DFT results

Q: What does r2SCAN+rVV10 give for sphalerite-type AlN with 18.8% Be occupancy of the cation sites and a compensating vacancy fraction of 6.25% on the N sites (unstressed, disorder represented by a single Al₃₉Be₉N₄₅ quasirandom cell)?
A: The Bader charge of Al (average) is 2.48 e, the Bader charge of Be (average) is 1.72 e and the Bader charge of N (average) is -2.49 e.

Q: What does r2SCAN+rVV10 give for cubic zinc-blende AlN with 8.33% of the cations substituted by Li and 8.33% by Ta (unstressed, disorder represented by a single Al₄₀Li₄Ta₄N₄₈ quasirandom cell)?
A: The Bader charge of Al (average) is 2.49 e, the Bader charge of Ta (average) is 2.47 e, the Bader charge of Li (average) is 0.87 e and the Bader charge of N (average) is -2.35 e.

Task: estimate the r2SCAN+rVV10 result for layered hexagonal AlN alloyed with Zn and Si (16.7% and 16.7% of the cation sublattice, respectively), flat layers imposed (epitaxial constraint: wurtzite-phase (0001), biaxial strain -3%, single quasirandom configuration, Al₃₂Zn₈Si₈N₄₈).
Answer: Bader charge of Al (average) 2.51 e, Bader charge of Zn (average) 1.10 e, Bader charge of Si (average) 3.15 e and Bader charge of N (average) -2.38 e

Q: What does r2SCAN+rVV10 give for Zn and Ti co-doped wurtzite AlN (16.7% and 16.7% of cation sites, respectively) ((0001) film, εxx = εyy = +3%, single SQS cell (Al₃₂Zn₈Ti₈N₄₈))?
A: The Bader charge of Al (average) is 2.50 e.

Q: What does r2SCAN+rVV10 give for cubic zinc-blende Al₀.₇₅Sc₀.₂₅N with 2.08% of the cations substituted by Mg and 2.08% by Si (unstressed, disorder represented by a single Al₃₄Sc₁₂SiMgN₄₈ quasirandom cell)?
A: The Bader charge of Al (average) is 2.48 e, the Bader charge of Sc (average) is 1.86 e, the Bader charge of Mg (average) is 1.68 e, the Bader charge of Si (average) is 3.12 e and the Bader charge of N (average) is -2.33 e.

Task: estimate the r2SCAN+rVV10 result for layered hexagonal Al₀.₆₇Sc₀.₃₃N alloyed with Zn and Si (8.33% and 8.33% of the cation sublattice, respectively), flat layers imposed (unstressed, disorder represented by a single Al₂₄Sc₁₆Si₄Zn₄N₄₈ quasirandom cell).
Answer: Bader charge of Al (average) 2.51 e, Bader charge of Sc (average) 1.88 e, Bader charge of Si (average) 3.10 e, Bader charge of Zn (average) 1.12 e and Bader charge of N (average) -2.23 e

Task: estimate the r2SCAN+rVV10 result for layered hexagonal (held flat) AlN with Ca on 16.7% of the cation sites and Zr on 16.7% of the cation sites (clamped to the wurtzite phase's (0001) plane at -2% biaxial strain, one quasi-random Al32Ca8Zr8N48 cell).
Answer: Bader charge of Al (average) 2.50 e, Bader charge of Ca (average) 1.39 e, Bader charge of Zr (average) 2.29 e and Bader charge of N (average) -2.28 e

Q: What does r2SCAN+rVV10 give for cubic zinc-blende AlN with 4.17% of the cations substituted by Sr and 4.17% by Ge (unstressed, disorder represented by a single Al₄₄Sr₂Ge₂N₄₈ quasirandom cell)?
A: The Bader charge of Al (average) is 2.49 e, the Bader charge of Ge (average) is 2.03 e, the Bader charge of Sr (average) is 1.38 e and the Bader charge of N (average) is -2.42 e.

Q: What does r2SCAN+rVV10 give for Al+Mo co-substituted HfO₂ with the tetragonal P42/nmc structure (cation-site fractions: 12.5% Al, 6.25% Mo) (unstressed, disorder represented by a single Hf₂₆Al₄Mo₂O₆₄ quasirandom cell) (remark: the tetragonal cell is distorted, and is tetragonal only on average)?
A: The Bader charge of Al (average) is 2.59 e, the Bader charge of Hf (average) is 2.73 e, the Bader charge of Mo (average) is 2.84 e and the Bader charge of O (average) is -1.36 e.

Task: estimate the r2SCAN+rVV10 result for planar-constrained hexagonal h-Al₀.₇₅Sc₀.₂₅N doped with Si on 6.25% of cation sites and charge-balanced by 2.08% cation vacancies (epitaxial constraint: wurtzite-phase (0001), biaxial strain +3%, single quasirandom configuration, Al₃₂Sc₁₂Si₃N₄₈).
Answer: Bader charge of Al (average) 2.52 e, Bader charge of Sc (average) 1.87 e, Bader charge of Si (average) 3.14 e and Bader charge of N (average) -2.34 e

Q: What does r2SCAN+rVV10 give for layered hexagonal AlN alloyed with Be and Sn (4.17% and 4.17% of the cation sublattice, respectively), flat layers imposed (unstressed, disorder represented by a single Al₄₄Be₂Sn₂N₄₈ quasirandom cell)?
A: The Bader charge of Al (average) is 2.53 e, the Bader charge of Be (average) is 1.75 e, the Bader charge of Sn (average) is 2.21 e and the Bader charge of N (average) is -2.48 e.

Task: estimate the r2SCAN+rVV10 result for Al-substituted Pbca HfO₂ (antipolar orthorhombic), Al/(all cations) = 12.5%, compensating O vacancy site fraction = 3.12% (-2% biaxial strain relative to the polar phase's (001) plane, lowest-energy orientation for this phase, one Hf₂₈Al₄O₆₂ SQS cell).
Answer: Bader charge of Al (average) 2.60 e, Bader charge of Hf (average) 2.72 e and Bader charge of O (average) -1.39 e

Task: estimate the r2SCAN+rVV10 result for layered hexagonal (held flat) AlN with Ca on 4.17% of the cation sites and Sn on 4.17% of the cation sites (stress-free, one quasi-random Al44Ca2Sn2N48 cell).
Answer: Bader charge of Al (average) 2.52 e, Bader charge of Ca (average) 1.38 e, Bader charge of Sn (average) 2.17 e and Bader charge of N (average) -2.46 e

Q: What does r2SCAN+rVV10 give for Y-substituted AlN in the layered hexagonal phase, kept flat, with Y at 8.33% cation-site occupancy (epitaxial constraint: wurtzite-phase (0001), biaxial strain +1%, single quasirandom configuration, Al₄₄Y₄N₄₈)?
A: The Bader charge of Al (average) is 2.52 e, the Bader charge of Y (average) is 1.94 e and the Bader charge of N (average) is -2.47 e.

Q: What does r2SCAN+rVV10 give for Mg/Ti co-doped rocksalt Al₀.₇₅Sc₀.₂₅N with 8.33% Mg and 8.33% Ti on the cation sites (unstressed, disorder represented by a single Al₂₈Sc₁₂Ti₄Mg₄N₄₈ quasirandom cell)?
A: The Bader charge of Al (average) is 2.53 e, the Bader charge of Sc (average) is 1.89 e, the Bader charge of Mg (average) is 1.71 e, the Bader charge of Ti (average) is 2.09 e and the Bader charge of N (average) is -2.26 e.

Q: What does r2SCAN+rVV10 give for zinc blende AlN with Mg on 16.7% of the cation sites and Sn on 16.7% of the cation sites (stress-free, one quasi-random Al32Mg8Sn8N48 cell)?
A: The Bader charge of Al (average) is 2.49 e, the Bader charge of Sn (average) is 1.98 e, the Bader charge of Mg (average) is 1.69 e and the Bader charge of N (average) is -2.27 e.